{"formula": "Bi3Co5Zr5", "sg": "R3m, #160", "xc": "DFT (r2SCAN)", "volume [Å³/atom]": 19}
{"formula": "CuAl3O5", "sg": "P-1", "xc": "DFT (r2SCAN)", "volume [Å³/atom]": 9}
{"formula": "Ta2S5", "sg": "P21/m", "xc": "r2SCAN+rVV10", "volume [Å³/atom]": 19}
{"formula": "CuP", "sg": "Cmcm", "case": "no spin", "xc": "r2SCAN+rVV10", "volume [Å³/atom]": 15}